We ran DFT (r2SCAN) on orthorhombic K₂CuSb [Cmcm] and found that its heat of formation is -0.4 eV per atom.
We ran DFT (r2SCAN) on orthorhombic TaMoBC [Cmcm] and found that its mass per unit volume is 11.61 g/cm^3, its energy above the convex hull of competing phases is -50 meV/atom, its cohesive energy (E_coh) is 7.50 eV per atom and its D(E_F) is 0.21 per eV per atom.
When Sc(N3)Cl2 [P-1] is calculated with r2SCAN, of the electrons alone, at long wavelengths, the birefringence Δn is 0.623 and the index of refraction is 1.934.
When orthorhombic ZnGa₂P₄ [C222₁] is calculated with DFT (r2SCAN), the mass per unit volume is 3.81 g/cm^3, the energy above the convex hull of competing phases is 130 meV/atom and the cohesive energy (E_coh) is 3.27 eV per atom.